formula  symmetry  case  theory  remark  result
ZnIn2VO6  P1  -  PBEsol+U  -  largest spin moment on one atom 1.014 μB
BeZnSe2  Cm  neutral Se_i, vs. pure elements, 32 atoms/cell  DFT (PBEsol)  -  formation energy 2.40 eV
Pd25Ge9  P-3  Pt_Pd (next to 3 Ge and 9 Pd), 1/25 substitution  r2SCAN+D3(BJ)  -  substitution energy 0.17 eV
Pt2Cu4Al9  R3  Au_Pt (site 2 of 2), 1/4 substitution  WC  doubtful: it includes the strain energy of another functional's geometry  substitution energy 1.81 eV